Simulation summary

With HSE06 hybrid DFT, we obtain for Sr2AlNbO6 in Fm-3m a Hill-averaged Poisson ratio of 0.241, a longitudinal sound speed in the polycrystalline material of 7.847 km s⁻¹, a transverse elastic wave velocity in the polycrystal of 4.583 km s⁻¹ and a Debye temperature from elastic wave velocities of 665.9 K.